r2SCAN gives FeNi2 [Immm] an imaginary part of the interband dielectric function at 3 eV of 14 and an imaginary part of the interband dielectric function at 5 eV of 4.9.
r2SCAN predicts that MgNiZn4 [Pmma] has an imaginary part of the interband dielectric function at 0.5 eV of 117, an imaginary part of the interband dielectric function at 0.75 eV of 68, an imaginary part of the interband dielectric function at 1 eV of 38, an imaginary part of the interband dielectric function at 1.25 eV of 25, an imaginary part of the interband dielectric function at 1.5 eV of 22 and an imaginary part of the interband dielectric function at 2 eV of 24.